Relaxed structures from a DFT study of these cases:
- an S vacancy with added F near the interface of amorphous Al2O3 on monolayer MoS2
- an S vacancy near the interface of amorphous Al2O3 on monolayer MoS2

They can include metastable forms and reference structures, such as a clean host or a free molecule. Learned potentials proposed many of the starting structures, and made any amorphous part.

A periodic cell (Al60FH8Mo16O94S31, charge -2, net moment 1 μB), relaxed in HSE06+D3(BJ):
210
Lattice="12.6898 0 0 0 10.9897 0 0 0 19.6064" pbc="T T T"
S 6.768 1.814 1.542
S 5.18 4.514 1.472
S 8.361 4.576 1.538
S 6.834 7.357 1.475
S 9.944 7.351 1.544
S 5.2 10.091 1.528
S 8.37 10.09 1.546
S 3.596 1.823 1.558
S 9.945 1.837 1.565
S 0.402 1.862 1.634
S 1.98 4.616 1.584
S 11.533 4.586 1.565
S 0.412 7.321 1.572
S 3.583 7.328 1.561
S 2.025 10.039 1.603
S 11.5 10.085 1.579
Mo 5.255 6.384 2.902
Mo 2.013 0.93 3.098
Mo 5.19 0.905 3.093
Mo 8.351 0.919 3.09
Mo 11.514 0.917 3.122
Mo 0.418 3.698 3.141
Mo 3.6 3.672 3.075
Mo 6.761 3.653 3.055
Mo 9.94 3.677 3.091
Mo 1.963 6.442 3.133
Mo 8.356 6.425 3.055
Mo 11.499 6.419 3.094
Mo 0.363 9.137 3.113
Mo 3.709 9.149 3.092
Mo 6.79 9.163 3.069
Mo 9.93 9.176 3.106
F 3.088 7.541 4.532
S 3.607 1.838 4.609
S 6.759 1.847 4.624
S 9.924 1.851 4.627
S 8.33 4.592 4.599
S 11.5 4.613 4.634
S 5.171 4.663 4.559
S 0.362 7.321 4.646
S 6.696 7.31 4.572
S 9.903 7.335 4.626
S 2.039 10.049 4.566
S 8.342 10.08 4.631
S 0.427 1.838 4.652
S 2.049 4.609 4.653
S 5.235 10.05 4.663
S 11.506 10.079 4.66
H 2.074 10.67 6.579
H 8.353 6.964 6.776
H 8.908 1.567 6.936
H 3.19 2.267 7.323
O 11.404 3.444 7.326
O 2.239 2.589 7.401
O 2.233 10.873 7.517
O 8.532 6.86 7.721
O 9.363 1.508 7.777
O 4.736 2.029 7.825
O 11.666 6.476 7.755
O 10.558 9.073 7.751
O 12.303 0.599 7.853
O 0.73 8.833 7.918
Al 11.118 1.941 8.049
O 6.683 4.537 8.046
O 3.916 4.794 8.073
O 1.094 5.288 8.09
Al 12.037 4.772 8.179
Al 10.25 7.462 8.207
Al 1.281 1.295 8.268
Al 0.743 7.074 8.313
O 2.733 7.545 8.344
Al 11.996 9.832 8.259
Al 5.293 3.59 8.408
Al 2.291 4.064 8.409
O 4.59 9.897 8.421
Al 2.465 9.332 8.474
Al 7.143 6.06 8.615
O 5.642 7.129 8.586
Al 5.203 0.595 8.696
Al 3.991 6.411 8.753
O 6.861 1.066 9.166
O 0.492 2.709 9.272
Al 8.609 1.395 9.417
Al 5.531 8.724 9.352
O 2.292 1.075 9.719
O 10.689 1.891 9.797
O 11.597 4.679 9.907
O 10.119 7.109 9.911
O 0.221 7.242 10.028
O 2.715 3.777 10.097
O 12.044 9.908 10.061
O 5.309 3.399 10.214
O 2.143 9.622 10.248
O 9.328 10.952 10.185
O 7.595 6.166 10.33
O 6.876 9.325 10.261
O 4.858 0.54 10.501
O 3.756 6.145 10.517
Al 1.711 2.472 10.638
O 8.046 2.542 10.661
Al 11.833 3.021 10.677
Al 11.54 6.261 10.746
Al 11.083 0.233 10.796
Al 3.132 0.116 10.933
Al 6.238 1.908 10.86
O 4.635 8.572 10.859
Al 0.564 8.779 10.913
Al 4.051 4.444 11.107
Al 8.213 10.039 11.125
Al 8.961 7.07 11.324
O 12.488 1.168 11.407
Al 3.429 7.546 11.604
Al 5.622 9.935 11.729
O 0.59 3.28 11.833
Al 6.854 5.571 11.804
O 9.18 8.764 11.838
O 7.055 0.148 12.006
O 2.577 1.643 12.127
Al 8.87 3.087 12.082
O 10.607 3.406 12.054
O 10.246 6.123 12.102
O 1.768 7.889 12.116
O 5.327 4.957 12.334
O 12.58 5.67 12.275
O 12.074 8.399 12.351
O 3.901 10.327 12.399
O 10.58 10.773 12.518
O 5.875 2.261 12.624
O 2.92 4.333 12.612
O 7.727 4.276 12.674
O 7.771 6.749 12.749
Al 0.71 1.591 12.875
Al 10.557 9.067 13.034
Al 1.048 4.429 13.11
Al 10.982 4.845 13.081
Al 0.488 7.132 13.134
O 8.82 1.766 13.212
O 6.216 9.001 13.161
O 4.038 7.13 13.255
Al 7.086 1.223 13.612
Al 3.208 2.691 13.631
O 1.368 0.025 13.691
Al 10.324 1.026 13.706
Al 6.066 3.782 13.729
Al 3.109 10.797 13.83
Al 3.489 5.559 13.956
O 11.999 1.534 14.1
O 1.482 2.84 14.142
Al 8.151 5.655 14.086
O 1.628 5.851 14.118
Al 4.921 8.375 14.141
O 12.216 4.324 14.325
O 9.664 4.708 14.295
O 4.312 3.867 14.53
O 9.482 8.595 14.466
O 3.738 1.245 14.613
O 12.159 7.125 14.675
Al 7.5 9.124 14.742
O 6.873 2.575 14.817
O 6.593 5.212 14.776
O 6.967 10.875 14.789
O 3.664 9.477 14.885
O 11.703 9.738 14.912
Al 0.268 10.926 15.056
O 9.787 0.42 15.217
Al 12.594 2.798 15.397
O 6.042 8.247 15.475
Al 0.058 5.612 15.676
O 3.777 5.974 15.686
O 8.495 6.495 15.698
Al 10.123 7.113 15.768
Al 9.9 4.32 16.035
Al 12.562 8.35 15.984
Al 10.063 9.784 16.013
O 1.189 9.568 16.067
O 0.535 1.251 16.239
O 10.807 2.798 16.247
Al 4.105 1.379 16.358
Al 4.288 4.39 16.415
O 11.009 5.65 16.379
O 8.275 9.594 16.4
O 0.669 4.086 16.508
Al 2.898 9.506 16.472
Al 6.996 2.714 16.58
Al 7.071 5.449 16.554
O 1.005 6.94 16.637
Al 7.088 10.975 16.636
Al 9.856 1.371 16.691
O 3.323 2.893 16.761
O 8.32 4.085 16.764
O 10.919 8.321 16.757
O 5.749 1.265 16.851
O 5.869 4.051 17.006
Al 2.718 6.614 16.974
O 8.162 1.409 17.133
O 3.023 0.16 17.156
Al 5.596 8.054 17.165
O 3.665 8.131 17.277
O 10.593 10.96 17.466
Al 1.987 3.714 17.583
O 6.318 6.607 17.613
Al 1.39 0.753 17.676
O 5.99 9.741 17.694
O 2.962 5.121 17.85
H 11.347 10.8 18.061
H 5.629 10.098 18.513
O 1.531 2.315 18.569
O 0.394 10.673 18.557
H 1.05 2.312 19.426
H 0.661 10.283 19.393

A periodic cell (Al60FH8Mo16O94S32, charge -4, net moment 1 μB), relaxed in r2SCAN+rVV10:
211
Lattice="12.6898 0 0 0 10.9897 0 0 0 19.6064" pbc="T T T"
S 6.639 1.837 1.437
S 1.82 4.541 1.416
S 5.031 4.533 1.372
S 8.206 4.589 1.446
S 0.241 7.335 1.447
S 3.42 7.334 1.406
S 6.654 7.361 1.387
S 5.086 10.126 1.369
S 0.248 1.814 1.543
S 3.456 1.807 1.46
S 9.799 1.839 1.474
S 11.374 4.574 1.463
S 9.785 7.348 1.455
S 1.879 10.02 1.51
S 8.222 10.094 1.455
S 11.344 10.081 1.484
Mo 5.068 6.383 2.854
Mo 3.614 9.213 2.949
Mo 1.879 0.895 3.025
Mo 5.075 0.901 2.997
Mo 8.203 0.93 3.013
Mo 0.279 3.665 3.046
Mo 3.439 3.664 2.984
Mo 6.607 3.667 2.984
Mo 9.785 3.68 3.018
Mo 1.803 6.338 2.955
Mo 8.186 6.431 2.985
Mo 11.36 6.412 3.008
Mo 0.212 9.149 3.037
Mo 6.611 9.195 2.989
Mo 9.781 9.178 3.035
Mo 11.355 0.898 3.058
F 3.119 7.433 4.165
S 3.477 1.827 4.544
S 5.002 4.648 4.51
S 8.176 4.603 4.55
S 0.276 7.295 4.55
S 6.534 7.331 4.519
S 1.929 10.01 4.516
S 0.291 1.813 4.597
S 6.616 1.854 4.569
S 9.77 1.856 4.58
S 1.89 4.587 4.58
S 11.367 4.6 4.57
S 9.762 7.327 4.567
S 5.072 10.072 4.604
S 8.183 10.085 4.576
S 11.358 10.069 4.62
H 8.405 6.833 6.782
H 2.577 10.641 6.776
S 3.685 7.948 6.869
H 9.067 1.42 6.961
O 11.557 3.274 7.294
H 3.361 2.183 7.443
O 2.379 2.453 7.535
O 8.618 6.74 7.722
O 2.394 10.678 7.726
O 9.546 1.375 7.793
O 4.906 2.052 7.802
O 11.645 6.306 7.817
O 10.569 8.973 7.777
O 12.463 0.449 7.916
O 0.643 8.56 7.912
O 6.832 4.475 8.04
O 5.735 10.06 7.961
Al 11.29 1.794 8.069
O 3.998 4.756 8.088
O 1.098 5.119 8.145
Al 12.055 4.619 8.197
Al 10.272 7.356 8.244
Al 12.021 9.701 8.3
Al 1.452 1.141 8.436
Al 5.403 3.612 8.432
Al 2.338 8.914 8.361
Al 2.407 4.002 8.464
Al 0.699 6.855 8.533
Al 5.642 0.656 8.553
Al 4.083 6.495 8.586
O 5.874 7.083 8.626
Al 7.253 5.984 8.687
Al 5.801 8.783 9.086
O 7.118 1.312 9.199
O 2.454 7.193 9.251
O 0.624 2.549 9.403
Al 8.857 1.492 9.494
O 10.78 1.857 9.81
O 2.473 0.974 9.906
O 11.614 4.548 9.937
O 10.045 7.007 9.941
O 12.679 7.189 10.123
O 2 9.514 10.116
O 12.015 9.851 10.101
O 2.824 3.758 10.17
O 9.41 10.942 10.219
O 5.081 0.42 10.326
O 5.448 3.426 10.256
O 7.646 6.08 10.421
O 4.448 8.867 10.37
O 6.971 9.198 10.376
O 4.236 6.118 10.485
Al 3.398 10.603 10.554
O 8.253 2.637 10.747
Al 1.914 2.398 10.776
Al 11.95 2.925 10.757
Al 11.43 6.123 10.784
Al 11.121 0.19 10.869
Al 6.437 1.968 10.863
Al 0.512 8.714 10.937
Al 4.178 4.462 11.128
Al 3.315 7.537 11.121
Al 8.313 10.015 11.158
Al 8.936 7.062 11.385
O 12.483 1.153 11.514
Al 5.743 10.027 11.578
O 0.682 3.263 11.905
Al 6.808 5.616 11.876
O 9.277 8.743 11.891
O 7.184 0.217 11.964
O 1.754 7.799 12.002
Al 8.954 3.181 12.208
O 10.71 3.386 12.167
O 10.192 6.055 12.164
O 12.546 5.644 12.338
O 3.971 10.325 12.26
O 2.634 1.722 12.375
O 5.333 4.94 12.498
O 12.128 8.449 12.472
O 5.986 2.279 12.631
O 10.566 10.793 12.592
O 2.941 4.412 12.654
O 7.749 4.337 12.757
O 7.736 6.809 12.827
Al 0.742 1.631 12.955
O 4.045 7.252 13.025
O 6.243 9.097 13.047
Al 10.604 9.096 13.14
Al 1.089 4.472 13.169
Al 11.018 4.849 13.183
Al 0.517 7.13 13.151
O 8.859 1.839 13.315
Al 3.128 0.021 13.6
Al 7.139 1.251 13.633
O 1.358 0.054 13.715
Al 10.349 1.064 13.771
Al 3.208 2.788 13.751
Al 6.097 3.782 13.801
Al 3.572 5.714 13.832
Al 4.863 8.515 13.94
Al 8.158 5.679 14.137
O 1.65 5.959 14.113
O 12.014 1.575 14.173
O 1.489 2.932 14.284
O 12.232 4.365 14.441
O 9.676 4.709 14.385
O 9.469 8.614 14.515
O 3.78 1.298 14.641
O 4.368 3.873 14.595
O 12.076 7.103 14.736
Al 7.479 9.129 14.702
O 3.642 9.617 14.726
O 6.979 10.892 14.789
O 6.9 2.579 14.887
O 6.62 5.217 14.856
O 11.685 9.75 14.934
Al 0.273 10.934 15.077
O 9.794 0.434 15.278
O 5.974 8.275 15.334
Al 12.62 2.825 15.483
O 3.812 6.043 15.604
Al 0.008 5.621 15.789
O 8.514 6.514 15.759
Al 10.153 7.114 15.803
Al 12.549 8.369 16.006
Al 9.892 4.325 16.135
O 1.185 9.573 16.05
Al 10.023 9.788 16.067
O 0.533 1.252 16.284
O 10.811 2.808 16.341
Al 2.918 9.581 16.319
Al 4.114 1.414 16.374
Al 4.301 4.444 16.389
O 8.233 9.591 16.422
O 10.991 5.654 16.509
Al 7.074 0.001 16.641
O 0.656 4.117 16.633
Al 7.075 5.475 16.61
Al 6.989 2.736 16.653
O 0.985 6.965 16.66
Al 9.855 1.375 16.759
O 3.338 2.929 16.801
O 10.915 8.344 16.807
O 5.75 1.294 16.902
O 8.316 4.104 16.87
Al 2.727 6.671 16.881
Al 5.548 8.088 17.031
O 3.034 0.175 17.148
O 5.861 4.087 17.067
O 8.157 1.414 17.186
O 3.649 8.199 17.155
O 10.555 10.948 17.545
Al 2.028 3.758 17.644
O 6.284 6.681 17.584
O 5.929 9.765 17.609
Al 1.416 0.757 17.699
O 3.007 5.195 17.791
H 11.354 10.788 18.089
H 5.473 10.136 18.377
O 0.368 10.676 18.532
O 1.567 2.319 18.594
H 0.634 10.229 19.345
H 1.013 2.318 19.412

A periodic cell (Al60FH8Mo16O94S32, charge +1), relaxed in r2SCAN+rVV10:
211
Lattice="12.6898 0 0 0 10.9897 0 0 0 19.6064" pbc="T T T"
S 3.709 1.514 1.496
S 6.895 1.509 1.492
S 10.058 1.506 1.507
S 2.109 4.233 1.51
S 5.306 4.227 1.472
S 8.477 4.249 1.494
S 11.649 4.25 1.499
S 0.519 7.006 1.459
S 3.719 6.997 1.486
S 6.912 7.004 1.471
S 10.052 7.012 1.487
S 2.121 9.77 1.478
S 5.318 9.771 1.474
S 8.477 9.754 1.494
S 11.61 9.754 1.511
S 0.502 1.52 1.58
Mo 5.357 6.049 3.024
Mo 2.078 6.066 3.028
Mo 8.48 6.087 3.046
Mo 11.638 6.096 3.037
Mo 0.528 8.832 3.03
Mo 6.89 8.836 3.042
Mo 3.725 8.887 3.023
Mo 2.123 0.599 3.058
Mo 5.308 0.601 3.05
Mo 8.469 0.591 3.06
Mo 11.625 0.583 3.084
Mo 3.714 3.343 3.059
Mo 6.887 3.333 3.054
Mo 10.061 3.343 3.061
Mo 0.535 3.353 3.099
Mo 10.05 8.832 3.067
S 3.726 6.998 4.364
S 0.532 1.505 4.642
S 3.716 1.509 4.61
S 6.886 1.509 4.619
S 10.047 1.513 4.628
S 5.309 4.241 4.615
S 2.13 4.268 4.63
S 8.474 4.255 4.617
S 11.63 4.288 4.611
S 0.522 7.011 4.6
S 6.902 7.005 4.6
S 10.059 7 4.611
S 2.112 9.737 4.571
S 8.464 9.748 4.622
S 11.645 9.733 4.625
S 5.31 9.765 4.604
F 3.75 7.029 5.958
H 1.84 10.605 6.604
H 8.306 6.998 6.779
H 9.135 2.366 7.225
H 3.233 2.374 7.294
O 2.253 2.673 7.313
O 11.334 3.591 7.332
O 2.268 10.925 7.409
O 10.526 9.203 7.629
O 11.625 6.65 7.688
O 8.492 6.936 7.726
O 12.342 0.689 7.816
O 4.705 2.08 7.759
O 0.735 8.949 7.842
O 9.474 1.776 7.907
O 6.616 4.604 8.005
O 1.048 5.394 8.046
O 3.82 4.825 8.116
Al 11.975 4.966 8.121
Al 1.353 1.346 8.184
Al 11.319 2.123 8.237
Al 10.203 7.617 8.194
Al 11.974 9.926 8.211
Al 0.759 7.201 8.31
Al 5.221 3.649 8.41
O 2.7 7.619 8.356
O 4.519 9.934 8.439
Al 2.151 4.079 8.468
Al 2.514 9.426 8.482
Al 7.094 6.118 8.626
O 5.584 7.175 8.595
Al 5.134 0.658 8.7
Al 3.925 6.448 8.794
O 6.803 1.128 9.124
O 0.487 2.802 9.123
Al 8.514 1.471 9.393
Al 5.504 8.77 9.385
O 2.355 1.15 9.636
O 11.543 4.913 9.858
O 10.072 7.3 9.902
O 10.914 2 9.997
O 0.219 7.376 10.007
O 11.992 9.951 9.995
O 9.351 0.117 10.157
O 5.216 3.425 10.2
O 2.57 3.794 10.162
O 6.874 9.399 10.243
O 2.144 9.707 10.241
O 7.572 6.242 10.328
O 4.836 0.59 10.508
O 3.669 6.198 10.544
Al 1.548 2.401 10.629
O 7.992 2.635 10.645
Al 11.696 3.402 10.744
Al 11.225 0.343 10.821
Al 11.501 6.498 10.766
Al 6.175 1.968 10.875
O 4.637 8.606 10.909
Al 0.564 8.916 10.911
Al 3.102 0.202 10.959
Al 3.948 4.482 11.116
Al 8.217 10.174 11.078
Al 8.897 7.22 11.327
O 0.202 0.925 11.383
Al 3.403 7.598 11.654
O 0.441 3.283 11.828
Al 6.8 5.672 11.802
Al 5.61 9.999 11.762
O 9.139 8.908 11.855
O 7.034 0.238 11.997
O 2.588 1.721 12.14
Al 8.791 3.188 12.084
O 10.496 3.638 12.066
O 10.213 6.325 12.116
O 1.744 7.991 12.148
O 5.284 5.009 12.294
O 12.539 5.759 12.253
O 12.03 8.475 12.312
O 3.889 10.4 12.432
O 10.633 10.896 12.502
O 5.846 2.336 12.639
O 2.836 4.432 12.647
O 7.674 4.384 12.712
O 7.702 6.865 12.754
Al 0.746 1.577 12.918
Al 10.53 9.174 13.029
Al 0.969 4.481 13.091
Al 10.909 5.042 13.123
Al 0.443 7.228 13.136
O 8.797 1.864 13.217
O 6.184 9.083 13.208
O 3.989 7.175 13.337
Al 7.057 1.305 13.634
Al 3.183 2.759 13.616
Al 10.296 1.109 13.715
Al 6.058 3.877 13.7
O 1.4 0.082 13.819
Al 3.136 10.873 13.889
Al 3.352 5.644 14.032
O 11.983 1.602 14.084
O 1.448 2.908 14.134
Al 8.067 5.811 14.131
O 1.526 5.931 14.153
Al 4.891 8.44 14.184
O 12.15 4.408 14.312
O 9.61 4.909 14.341
O 4.309 3.941 14.491
O 9.446 8.71 14.479
O 3.725 1.351 14.668
O 12.069 7.208 14.668
O 6.852 2.68 14.84
O 6.518 5.318 14.836
Al 7.468 9.197 14.769
O 6.932 10.964 14.818
O 3.631 9.536 14.95
O 11.698 9.805 14.915
Al 0.227 0.03 15.109
O 9.766 0.49 15.228
Al 12.571 2.895 15.385
O 6.009 8.29 15.518
Al 0.041 5.706 15.667
O 8.426 6.654 15.75
O 3.611 5.915 15.841
Al 10.102 7.189 15.778
Al 12.518 8.438 15.988
Al 10.013 9.856 16.031
Al 9.896 4.416 16.055
O 10.785 2.885 16.23
Al 4.424 4.389 16.249
O 0.478 1.358 16.269
O 1.11 9.71 16.27
Al 4.074 1.501 16.417
O 10.996 5.74 16.422
O 8.232 9.684 16.448
O 0.662 4.177 16.479
Al 2.859 9.581 16.528
Al 7.013 2.821 16.605
Al 7.077 5.583 16.623
O 0.951 7.074 16.622
Al 7.058 0.084 16.657
Al 9.837 1.464 16.688
O 3.35 3.079 16.835
O 8.325 4.203 16.805
O 10.881 8.413 16.785
O 5.725 1.38 16.906
O 5.897 4.154 17.082
Al 2.615 6.673 17.136
O 3.01 0.258 17.212
O 8.152 1.505 17.159
Al 5.555 8.142 17.209
O 3.62 8.2 17.353
O 10.566 0.07 17.495
Al 1.954 3.881 17.617
Al 1.348 0.821 17.675
O 6.305 6.718 17.721
O 5.934 9.857 17.703
H 11.313 10.949 18.104
O 2.562 5.355 18.25
H 5.348 10.335 18.299
O 1.507 2.405 18.553
H 0.438 9.905 18.723
O 0.411 10.862 18.782
H 0.965 2.425 19.359

A periodic cell (Al60FH8Mo16O94S32, charge +2, net moment 1 μB), relaxed in r2SCAN+rVV10:
211
Lattice="12.6898 0 0 0 10.9897 0 0 0 19.6064" pbc="T T T"
S 5.002 4.303 1.346
S 3.419 7.054 1.339
S 3.42 1.567 1.366
S 6.602 1.568 1.352
S 9.769 1.569 1.387
S 1.808 4.307 1.405
S 8.183 4.315 1.36
S 11.354 4.314 1.381
S 0.239 7.066 1.352
S 6.601 7.061 1.351
S 9.763 7.072 1.367
S 1.849 9.803 1.385
S 5.01 9.807 1.353
S 8.19 9.815 1.36
S 11.326 9.819 1.391
S 0.207 1.58 1.466
Mo 1.836 0.653 2.928
Mo 5.014 0.654 2.904
Mo 8.172 0.652 2.922
Mo 3.421 3.4 2.921
Mo 6.59 3.4 2.909
Mo 9.76 3.41 2.933
Mo 1.833 6.149 2.904
Mo 5.009 6.136 2.889
Mo 8.174 6.147 2.911
Mo 11.348 6.154 2.919
Mo 0.234 8.895 2.914
Mo 3.434 8.877 2.91
Mo 6.601 8.895 2.903
Mo 9.758 8.898 2.935
Mo 11.332 0.643 2.967
Mo 0.233 3.417 2.981
S 3.432 7.033 4.433
S 1.831 9.793 4.434
S 5.023 9.813 4.441
S 0.251 1.564 4.516
S 3.439 1.567 4.464
S 6.586 1.572 4.469
S 9.741 1.578 4.492
S 1.849 4.337 4.493
S 5.011 4.318 4.465
S 8.163 4.322 4.474
S 11.329 4.346 4.488
S 0.253 7.066 4.467
S 6.584 7.062 4.461
S 9.756 7.062 4.476
S 8.166 9.811 4.48
S 11.349 9.792 4.501
H 2.283 0.049 6.381
F 3.438 8.79 6.387
H 8.442 7.032 6.808
H 9.137 1.916 7.046
O 2.395 0.075 7.341
H 3.303 2.427 7.336
O 11.496 3.582 7.337
O 2.317 2.722 7.396
O 11.729 6.68 7.736
O 12.437 0.706 7.83
O 4.773 2.161 7.775
O 8.595 7.006 7.763
O 10.675 9.245 7.785
O 9.547 1.69 7.887
O 0.913 8.984 7.87
Al 2.81 9.324 7.851
O 6.719 4.686 8.002
O 3.934 4.891 8.129
Al 12.08 4.987 8.119
O 1.153 5.433 8.137
Al 1.418 1.366 8.206
Al 11.34 2.097 8.181
Al 12.164 9.956 8.238
Al 10.311 7.633 8.257
Al 5.342 3.72 8.399
Al 0.894 7.243 8.416
Al 2.306 4.155 8.479
O 4.589 9.994 8.491
O 2.773 7.647 8.612
Al 5.204 0.72 8.681
Al 7.194 6.184 8.657
O 5.675 7.239 8.674
Al 4.046 6.484 8.857
O 6.892 1.093 9.07
O 0.536 2.78 9.246
Al 8.576 1.426 9.383
Al 5.528 8.826 9.46
O 2.32 1.01 9.719
O 11.622 4.893 9.855
O 10.913 1.96 9.955
O 10.151 7.289 9.958
O 0.24 7.423 10.067
O 12.129 10.038 10.077
O 9.369 0.054 10.191
O 5.378 3.519 10.204
O 2.73 3.756 10.159
O 7.661 6.237 10.369
O 6.901 9.363 10.387
O 4.894 0.787 10.468
Al 1.68 2.432 10.638
O 3.822 6.157 10.603
O 8.063 2.563 10.668
Al 11.792 3.346 10.672
Al 11.101 0.319 10.816
Al 11.564 6.441 10.786
O 2.044 9.959 10.84
Al 6.237 2.024 10.881
O 4.612 8.669 10.976
Al 3.3 0.312 11.092
Al 0.557 8.893 11.053
Al 4.087 4.462 11.164
Al 8.282 10.121 11.185
O 0.141 0.984 11.414
Al 8.992 7.185 11.392
Al 3.506 7.519 11.71
O 0.506 3.185 11.848
Al 6.899 5.622 11.831
O 9.244 8.871 11.937
Al 5.752 9.886 11.913
O 10.592 3.57 12.04
O 7.115 0.152 12.118
Al 8.877 3.135 12.1
O 10.315 6.265 12.149
O 2.646 1.726 12.162
O 1.837 7.915 12.15
O 12.647 5.692 12.259
O 5.378 4.985 12.374
O 12.117 8.45 12.415
O 4.142 10.539 12.524
O 10.683 10.871 12.53
O 5.916 2.313 12.663
O 7.759 4.325 12.728
O 2.924 4.376 12.667
O 7.808 6.803 12.796
Al 0.86 1.557 12.992
Al 1.052 4.43 13.136
Al 10.983 4.958 13.137
Al 0.532 7.151 13.181
Al 10.629 9.161 13.162
O 8.868 1.828 13.254
O 6.284 8.944 13.315
O 4.067 7.123 13.39
Al 7.12 1.252 13.685
Al 3.282 2.73 13.676
O 1.499 0.035 13.805
Al 10.365 1.083 13.76
Al 6.143 3.839 13.751
Al 3.251 10.822 13.954
O 12.066 1.557 14.092
Al 3.446 5.584 14.078
O 1.536 2.871 14.166
Al 8.155 5.753 14.174
O 1.619 5.879 14.174
O 12.231 4.352 14.331
Al 4.98 8.333 14.297
O 9.687 4.83 14.362
O 4.378 3.909 14.551
O 9.505 8.654 14.565
O 3.781 1.317 14.732
O 12.162 7.143 14.699
O 6.911 2.624 14.881
O 6.606 5.269 14.873
Al 7.541 9.138 14.863
O 11.761 9.745 14.88
O 6.989 10.904 14.881
O 3.71 9.466 14.986
Al 0.315 10.939 15.107
O 9.837 0.437 15.261
Al 12.623 2.838 15.427
O 6.087 8.235 15.63
Al 0.098 5.651 15.718
O 8.502 6.585 15.801
Al 10.157 7.152 15.847
O 3.695 5.889 15.875
Al 12.598 8.372 16.009
Al 9.955 4.364 16.087
Al 10.069 9.819 16.107
O 1.191 9.639 16.226
O 0.549 1.289 16.258
O 10.851 2.83 16.25
Al 4.465 4.351 16.331
Al 4.133 1.449 16.485
O 0.718 4.121 16.511
O 11.057 5.692 16.452
O 8.299 9.639 16.524
Al 7.071 2.765 16.65
Al 2.93 9.521 16.57
Al 7.111 0.033 16.727
Al 9.896 1.415 16.727
Al 7.143 5.522 16.67
O 1.02 7.011 16.665
O 8.389 4.14 16.839
O 10.976 8.38 16.816
O 3.4 3.021 16.885
O 5.785 1.331 16.96
O 5.958 4.101 17.118
O 3.053 0.198 17.248
O 8.213 1.454 17.198
Al 2.688 6.625 17.176
Al 5.625 8.086 17.315
O 3.684 8.15 17.406
O 10.619 0.02 17.532
Al 1.391 0.769 17.688
Al 2.002 3.82 17.661
O 6.376 6.647 17.784
O 5.997 9.806 17.781
H 11.411 10.894 18.094
O 2.671 5.283 18.253
H 5.469 10.255 18.451
O 1.514 2.346 18.563
O 0.356 10.806 18.693
H 0.477 9.863 18.814
H 0.902 2.369 19.321
